Formula; Method; Calculated Eg [eV]
KTP-type KCr(PO4)F; r2SCAN+U; 2.9